Calculated properties

WP (P-6m2) by phonons alone in PBEsol, at 300 K, with spin-orbit coupling => phonon-limited electrical resistivity at 300 K including spin-orbit coupling 10.31 μΩ·cm, electronic mean free path ℓ at T = 300 K with spin–orbit interaction 10.3 nm
β-PdBi2 by phonons alone in PBEsol, at 300 K, with spin-orbit coupling => phonon-limited electrical resistivity at 300 K including spin-orbit coupling 58.00 μΩ·cm, electronic mean free path ℓ at T = 300 K with spin–orbit interaction 2.9 nm
HfOs (Pm-3m) by phonons alone in PBEsol, at 300 K, with spin-orbit coupling => phonon-limited electrical resistivity at 300 K including spin-orbit coupling 4.10 μΩ·cm, electronic mean free path ℓ at T = 300 K with spin–orbit interaction 70.4 nm